Simulation summary

* PtAu [P4/mmm]: SCAN (remark: doubtful: it includes the strain energy of another functional's geometry) energy of mixing from Pt and Au in the Fm-3m structure 102.8 meV/atom